Calculated properties

Within r2SCAN, BaZnTi2N4 (space group R3) is found to have a net magnetization of 0.00 μ_B/atom. Within r2SCAN, GdInO2 (space group R-3m) is found to have a net magnetization of 0.00 μ_B/atom. Within r2SCAN, SrLa2NiTe5 (space group P2_1/m) is found to have a net magnetization of 0.07 μ_B/atom. Fe3SI4 (space group P1) was studied in r²SCAN+U+rVV10, where its net magnetization equals 0.00 μ_B/atom. Within r2SCAN, LaHfCoSi (space group P4/nmm) is found to have a net magnetization of 0.00 μ_B/atom. CaTiC (space group P-3) was studied in r2SCAN (remark: the magnetic order is undecided), where its net magnetization equals 0.01 μ_B/atom. Within r2SCAN, MnGa2Si3 (space group Cm) (remark: the magnetic order is undecided) is found to have a net magnetization of 0.14 μ_B/atom. Within r2SCAN, HfMnCo2B2 (space group P6/mmm) is found to have a net magnetization of 0.35 μ_B/atom. Within r2SCAN, ZrRh4Ir (space group P4/mmm) is found to have a net magnetization of 0.00 μ_B/atom. AlTiN (space group R-3m) was studied in r2SCAN, where its net magnetization equals 0.00 μ_B/atom. Within r2SCAN, Zr2TaTc4C3 (space group I4/mmm) (remark: the magnetic order is undecided) is found to have a net magnetization of 0.04 μ_B/atom. Within r2SCAN, LaAu3O6 (space group P2_1/c) is found to have a net magnetization of 0.00 μ_B/atom. Within HSE06+D3, RuPoBr6 (space group P-31c) is found to have a net magnetization of 0.00 μ_B/atom. Within r2SCAN, LiBe4BN4 (space group R-3m) is found to have a net magnetization of 0.00 μ_B/atom. Within r2SCAN, KNbAs2 (space group C2/c) is found to have a net magnetization of 0.00 μ_B/atom. Ba2C (space group P2_1/c) was studied in r2SCAN, where its net magnetization equals 0.00 μ_B/atom.